Calculated properties

We ran r²SCAN on an In atom (bonded to 5 O; 2.89 Å from the defect) at an O vacancy (charge +2; the missing O was bonded to 2 In and 1 Ga; nearest metals In at 2.0 Å, In at 2.1 Å, Ga at 2.4 Å, In at 2.9 Å and Ga at 3.4 Å) in amorphous In-Ga oxide (In:Ga = 2:1) (remark: such values missed their lab check, which had only other elements; a learned potential made the glass; includes a lasting rearrangement of the glass) and found that its quadrupole coupling C_Q of ¹¹⁵In is 390 MHz and its field-gradient asymmetry η is 0.49.

When an In atom (bonded to 4 O and 1 H; to 5 O without the defect; 1.99 Å from the defect) at an O vacancy with one H 3.7 Å away (charge -1; as H on metal; the missing O was bonded to 3 In; the metals nearest to the vacant site are In at 1.9 Å, In at 2.0 Å, In at 2.4 Å, In at 2.7 Å and Zn at 4.0 Å) in amorphous In-Zn-O with In:Zn = 5:1 is calculated with r²SCAN (remark: such values missed their lab check, which had only other elements; a learned potential made the glass; the structure isn't a minimum in HSE06; it may ionize in a larger cell; metals trap two of the electrons, and in HSE06 such forms are almost never as stable as charge +1), the quadrupole coupling C_Q of ¹¹⁵In is 188 MHz and the field-gradient asymmetry η is 0.89.

When an In atom (bonded to 6 O at 2.07 to 2.42 Å) in amorphous In-Ga-O with In:Ga = 1:5 (no defects, quench #6) is calculated with LAK on r2SCAN geometries (remark: such values missed their lab check, which had only other elements; a learned potential made the glass), the quadrupole coupling C_Q of ¹¹⁵In is 268 MHz.

We ran HSE06 on r2SCAN geometries on an In atom (bonded to 5 O; to 6 O without the defect; 2.57 Å from the defect) at an O vacancy holding one H (charge -1; as H on metal; the missing O was bonded to 1 In, 1 Ga and 1 Zn; nearest metals Ga at 1.8 Å, Zn at 2.5 Å, In at 2.6 Å, Zn at 3.0 Å and In at 3.5 Å) in amorphous 4:2:3 indium-gallium-zinc oxide (remark: such values missed their lab check, which had only other elements; a learned potential made the glass; it may ionize in a larger cell; metals trap two of the electrons, and in HSE06 such forms are almost never as stable as charge +1) and found that its quadrupole coupling C_Q of ¹¹⁵In is -197 MHz.

When an In atom (bonded to 6 O; 3.72 Å from the defect) at interstitial H (charge -1; as a hydroxyl; nearest metals Ga at 2.5 Å, Ga at 2.6 Å, In at 2.9 Å, In at 3.1 Å and Ga at 3.3 Å) in amorphous In-Ga-O with In:Ga = 1:2 is calculated with r²SCAN (remark: such values missed their lab check, which had only other elements; a learned potential made the glass; it may ionize in a larger cell; metals trap two of the electrons, and in HSE06 such forms are almost never as stable as charge +1), the quadrupole coupling C_Q of ¹¹⁵In is 137 MHz and the field-gradient asymmetry η is 0.38.

When an In atom (bonded to 5 O and 1 H; to 6 O without the defect; 2.08 Å from the defect) at an O vacancy holding two H (charge +2; as one H on metal and a hydroxyl; the missing O was bonded to 1 In and 2 Zn; nearest metals Zn at 1.9 Å, Zn at 2.0 Å, In at 2.1 Å, In at 3.3 Å and Ga at 3.4 Å) in amorphous 3:1:2 indium-gallium-zinc oxide is calculated with HSE06 on r2SCAN geometries (remark: such values missed their lab check, which had only other elements; a learned potential made the glass; the sign means little, as η is near 1), the quadrupole coupling C_Q of ¹¹⁵In is -40 MHz.

When an In atom (bonded to 5 O at 2.05 to 2.27 Å) in amorphous In-Zn-O with In:Zn = 2:1 (no defects, quench #8) is calculated with LAK on r2SCAN geometries (remark: such values missed their lab check, which had only other elements; a learned potential made the glass), the quadrupole coupling C_Q of ¹¹⁵In is 180 MHz.

When an In atom (bonded to 5 O; 3.44 Å from the defect) at an O vacancy holding one H (charge +1; as H on metal; the missing O was bonded to 3 In and 1 Ga; nearest metals Ga at 1.8 Å, In at 2.2 Å, In at 2.5 Å, In at 2.8 Å and In at 3.6 Å) in amorphous 10:1:1 indium-gallium-zinc oxide is calculated with r²SCAN (remark: such values missed their lab check, which had only other elements; a learned potential made the glass; the structure isn't a minimum in HSE06), the quadrupole coupling C_Q of ¹¹⁵In is 171 MHz and the field-gradient asymmetry η is 0.64.

When an In atom (bonded to 5 O at 2.06 to 2.27 Å) in amorphous 3:2:1 indium-gallium-zinc oxide (no defects, quench #3) is calculated with LAK on r2SCAN geometries (remark: such values missed their lab check, which had only other elements; a learned potential made the glass), the quadrupole coupling C_Q of ¹¹⁵In is -259 MHz.

When an In atom (bonded to 6 O at 2.06 to 2.44 Å) in amorphous 2:1:2 indium-gallium-zinc oxide (no defects, quench #7) is calculated with r2SCAN with semicore states (remark: such values missed their lab check, which had only other elements; a learned potential made the glass), the quadrupole coupling C_Q of ¹¹⁵In is 259 MHz.

When an In atom (with a share of the trapped electrons; neighbours O at 2.31, 2.39, 2.41 and 2.45 Å; nearest metal Ga at 3.32 Å; 2.78 Å from the defect) at interstitial H (charge -1; as a hydroxyl; nearest metals Zn at 2.4 Å, Ga at 2.6 Å, In at 2.7 Å, In at 2.8 Å and Ga at 3.0 Å) in amorphous In-Ga-Zn oxide (In:Ga:Zn = 2:3:1) is calculated with HSE06 on r2SCAN geometries (remark: such values missed their lab check, which had only other elements; a learned potential made the glass; it may ionize in a larger cell; metals trap two of the electrons, and in HSE06 such forms are almost never as stable as charge +1), the quadrupole coupling C_Q of ¹¹⁵In is 147 MHz and the field-gradient asymmetry η is 0.60.

When an In atom (bonded to 6 O; 2.93 Å from the defect) at interstitial H (charge +1; as a hydroxyl; nearest metals In at 2.4 Å, In at 2.6 Å, In at 2.6 Å, In at 2.8 Å and In at 2.9 Å) in amorphous In-Ga-O with In:Ga = 3:1 is calculated with r²SCAN (remark: such values missed their lab check, which had only other elements; a learned potential made the glass), the quadrupole coupling C_Q of ¹¹⁵In is -131 MHz and the field-gradient asymmetry η is 0.73.